Computed values

According to r²SCAN+rVV10, a free-standing (100) film of 6 cation layers cut from antipolar orthorhombic (Pbca) Hf0.5Zr0.5O2 (indexed on a 10.0 × 5.2 × 5.1 Å cell, Hf and Zr in alternate planes, with 1 × (O added as a peroxide) on each face per 27 Å² cell) (remark: not checked against measurements) has a diagonal component of the surface stress tensor along the 5.06 Å cell edge (tension positive) of 3.74 N/m, a surface stress component perpendicular to the 5.06 Å axis (positive in tension) of 4.08 N/m and an unsigned shear surface stress along the cell's 5.06 Å side of 0.01 N/m.